First-principles data

We ran r2SCAN on the perfect dislocation of pure screw character in CSi (F-43m) (Burgers vector 1/2⟨110⟩, line along ⟨110⟩, core structure: shuffle set, in the middle of a six-membered ring, dipole array with cores 15 Å apart) (remark: not checked against measurements) and found that its shortest Si–C bond in the dislocation core is 1.80 angstrom and its max. Si-C bond length (dislocation core) is 2.13 angstrom.